TaWGe (P31m), Ti substituting for Ta, 1 in 9 by r2SCAN+SOC (remark: doubtful: it includes the strain energy of another functional's geometry) → substitution energy -0.50 eV
rhombohedral perovskite GaLaO3, Ba_La, 1 of 8 replaced by r2SCAN+D4 → substitution energy 4.38 eV
HfTi2GeO8 (Pmm2), Si substituting for Ge, 1 in 4 by MACE-MPA-0 (machine-learned potential) → substitution energy -2.52 eV
Al5Ni2Co2Ru (Cm), Rh_Co (14-fold site), 1 of 6 replaced by HSE06 (remark: doubtful) → substitution energy -1.56 eV
Zr3NbCu2 (P4/mmm), Ta substituting for Nb, 1 in 4 by SG4 → substitution energy 0.08 eV
Ga7AlP2Sb6 (Cm), Ge substituting for Ga (site 4 of 7), 1 in 21 by r2SCAN → substitution energy 1.30 eV
Pd3MgO6 (Cmmm), Au_Pd (6-fold site), 1 of 12 replaced by optB88-vdW (remark: doubtful: it includes the strain energy of another functional's geometry) → substitution energy 2.00 eV
NiAgTe2 (R-3m), Pb_Ag, 1 of 7 replaced by PBEsol (remark: doubtful) → substitution energy 0.08 eV
Sn3O4 (P21/c), Ti_Sn (6-fold site), 1 of 12 replaced by r2SCAN+rVV10 → substitution energy -4.05 eV
SnGe9 (I-4m2), Al_Sn, 1 of 5 replaced by r2SCAN → substitution energy -0.12 eV
Mo6VTa (P4/mmm), Sc_Ta, 1 of 4 replaced by MACE-MPA-0 (machine-learned potential) → substitution energy 0.72 eV
In7NP6 (Cm), Si_In (site 3 of 7), 1 of 21 replaced by HSE06 (remark: doubtful) → substitution energy 0.72 eV
La2MgCa (P4/mmm), Sr_Ca, 1 of 8 replaced by r2SCAN → substitution energy 0.22 eV
Hg3SeTe2 (P3m1), Sb_Te (site 3 of 4), 1 of 16 replaced by r2SCAN → substitution energy 0.92 eV
Zn4MoZr (F-43m), Nb_Mo, 1 of 4 replaced by HSE06 → substitution energy -0.22 eV
Ga2AlN2As (P3m1), Zn substituting for Al (3-fold site), 1 in 6 by PBEsol → substitution energy 0.57 eV
AlHg2AgTe4 (I-42m), Au_Hg, 1 of 8 replaced by PBEsol → substitution energy 0.63 eV
ScRhPt2 (P4/mmm), Ta substituting for Sc, 1 in 8 by r2SCAN → substitution energy 0.51 eV
Sc9In3O2 (P-3m1), Br substituting for O, 1 in 4 by r2SCAN → substitution energy 6.05 eV
SnPb3S4 (Pmn21), N_S (site 2 of 3), 1 of 16 replaced by r2SCAN → substitution energy 3.08 eV
HfNiP2 (P4/nmm), Al_Ni, 1 of 8 replaced by LDA (remark: doubtful: it includes the strain energy of another functional's geometry) → substitution energy 0.89 eV
MnFeCo2Ni4 (C2/m), Re substituting for Mn, 1 in 4 by r2SCAN (remark: doubtful: it includes the strain energy of another functional's geometry) → substitution energy 0.85 eV
AgNiCaGe (P4/nmm), Si_Ge, 1 of 8 replaced by r2SCAN → substitution energy -0.14 eV
Ge3Si (P3m1), P_Si (site 1 of 4), 1 of 12 replaced by r2SCAN → substitution energy 0.48 eV